Computed values

1. gas-phase dissociative electron attachment e⁻ + Sb(tBu)Cl2 → Sb(tBu)Cl⁻ + Cl: B2GP-PLYP-D3(BJ)//ωB97X-D3(BJ) (remark: not checked against measurements) thermodynamic threshold energy at 0 K 2.02 eV
2. the gas-phase dissociative electron attachment e⁻ + NbCl4(OiPr) → NbCl3(OiPr) + Cl⁻: B2GP-PLYP-D3(BJ)//ωB97X-D3(BJ) (remark: not checked against measurements) thermodynamic threshold energy at 0 K -0.15 eV
3. fragmentation of an isolated Nb(CF3)Cl4 molecule into NbCl4⁻ and CF3 upon electron attachment: B2GP-PLYP-D3(BJ)//ωB97X-D3(BJ) (remark: not checked against measurements) thermodynamic threshold energy at 0 K -0.96 eV
4. the gas-phase dissociative electron attachment e⁻ + MgCp(tBu) → Mg(tBu)⁻ + Cp: PBE0-D3(BJ)//ωB97X-D3(BJ) (remark: not checked against measurements) thermodynamic threshold energy at 0 K 2.48 eV
5. gas-phase dissociative ionization e⁻ + Y(OH)(OEt)2 → Y(OH)(OEt) + OEt⁺ (rearranged) + 2 e⁻: r2SCAN-D4//ωB97X-D3(BJ) (remark: not checked against measurements) thermodynamic threshold energy at 0 K 10.93 eV
6. gas-phase dissociative ionization e⁻ + SiCl3(NHtBu) → SiCl3⁺ + NHtBu + 2 e⁻: CCSD(T)//ωB97X-D3(BJ) (remark: not checked against measurements) thermodynamic threshold energy at 0 K 12.38 eV
7. gas-phase electron-impact dissociative ionization of BCl3·py to BCl2·py⁺ + a neutral Cl atom, with 2 electrons outgoing, py: pyridine: CCSD(T)//ωB97X-D3(BJ) (remark: not checked against measurements) thermodynamic threshold energy at 0 K 9.76 eV
8. gas-phase dissociative ionization e⁻ + V(NtBu)Cl3 → V(NtBu)Cl2 + Cl⁺ + 2 e⁻: ωB97M-V//ωB97X-D3(BJ) (remark: not checked against measurements; the double hybrid and the other functionals disagree) thermodynamic threshold energy at 0 K 16.26 eV
9. gas-phase dissociative electron attachment e⁻ + La(NH2)(NEtMe)2 → La(NH2)(NEtMe)⁻ + NEtMe: ωB97M-V//ωB97X-D3(BJ) (remark: not checked against measurements) thermodynamic threshold energy at 0 K 2.89 eV
10. gas-phase ion-pair formation e⁻ + YCp2Br → YCpBr⁺ + Cp⁻ + e⁻: B2GP-PLYP-D3(BJ)//ωB97X-D3(BJ) (remark: not checked against measurements) thermodynamic threshold energy at 0 K 8.46 eV
11. gas-phase dissociative ionization e⁻ + Co(CO)2(NO)(NMe3) → Co(CO)2(NMe3) + NO⁺ + 2 e⁻: r2SCAN-D4//ωB97X-D3(BJ) (remark: not checked against measurements) thermodynamic threshold energy at 0 K 12.18 eV
12. gas-phase dissociative ionization e⁻ + InF3(OMe2) → InF3 + Me2O⁺ + 2 e⁻: CCSD(T)//ωB97X-D3(BJ) (remark: not checked against measurements) thermodynamic threshold energy at 0 K 11.16 eV
13. the gas-phase dissociative electron attachment e⁻ + PMe2(NEtMe) → PMe2 + NEtMe⁻: CCSD(T)//ωB97X-D3(BJ) (remark: not checked against measurements) thermodynamic threshold energy at 0 K 2.36 eV
14. gas-phase ion-pair formation e⁻ + Ge(NMe2)2 → Ge(NMe2)⁻ + NMe2⁺ (rearranged) + e⁻: CCSD(T)//ωB97X-D3(BJ) (remark: not checked against measurements; a ground state's spin is unsure) thermodynamic threshold energy at 0 K 8.39 eV
15. the gas-phase dissociative ionization e⁻ + Zr(OMe)4(NHMe2) → Zr(OMe)4⁺ + HNMe2 + 2 e⁻: PBE0-D3(BJ)//ωB97X-D3(BJ) (remark: not checked against measurements) thermodynamic threshold energy at 0 K 9.47 eV
16. gas-phase dissociative ionization e⁻ + Cu(nacnac)(NCMe) → Cu(NCMe) + nacnac⁺ (rearranged) + 2 e⁻, NCMe: acetonitrile, nacnac: N,N'-dimethyl-2,4-pentanediiminato: r2SCAN-D4//ωB97X-D3(BJ) (remark: not checked against measurements) thermodynamic threshold energy at 0 K 8.87 eV
17. gas-phase dissociative electron attachment e⁻ + Mo(vtms)(CO)5 → Mo(CO)5⁻ + SiMe3(vinyl), vtms: vinyltrimethylsilane: B2GP-PLYP-D3(BJ)//ωB97X-D3(BJ) (remark: not checked against measurements) thermodynamic threshold energy at 0 K -0.57 eV
18. gas-phase dissociative ionization e⁻ + Se(NEtMe)2 → Se(NEtMe) + NEtMe⁺ (rearranged) + 2 e⁻: ωB97M-V//ωB97X-D3(BJ) (remark: not checked against measurements) thermodynamic threshold energy at 0 K 6.94 eV
19. gas-phase dissociative ionization e⁻ + Te(SMe)2 → Te(SMe) + SMe⁺ (rearranged) + 2 e⁻: ωB97M-V//ωB97X-D3(BJ) (remark: not checked against measurements) thermodynamic threshold energy at 0 K 9.95 eV
20. gas-phase ion-pair formation e⁻ + SbH2(NHtBu) → SbH(NHtBu)⁺ + H⁻ + e⁻: PBE0-D3(BJ)//ωB97X-D3(BJ) (remark: not checked against measurements) thermodynamic threshold energy at 0 K 8.67 eV
21. gas-phase dissociative electron attachment e⁻ + GaCl3(OMe2) → GaCl2(OMe2) + Cl⁻: CCSD(T)//ωB97X-D3(BJ) (remark: not checked against measurements) thermodynamic threshold energy at 0 K 0.97 eV
22. gas-phase dissociative ionization e⁻ + ScCl2(OSiMe3) → ScCl(OSiMe3)⁺ (rearranged) + Cl + 2 e⁻: CCSD(T)//ωB97X-D3(BJ) (remark: not checked against measurements) thermodynamic threshold energy at 0 K 11.37 eV
23. gas-phase dissociative electron attachment e⁻ + SeMe(OSiMe3) → Se(OSiMe3)⁻ + CH3: ωB97M-V//ωB97X-D3(BJ) (remark: not checked against measurements) thermodynamic threshold energy at 0 K 0.54 eV
24. the gas-phase dissociative ionization e⁻ + NbCl4(NCO) → NbCl4⁺ + NCO + 2 e⁻: CCSD(T)//ωB97X-D3(BJ) (remark: not checked against measurements; some of this molecule's thresholds have a large triples correction) thermodynamic threshold energy at 0 K 10.96 eV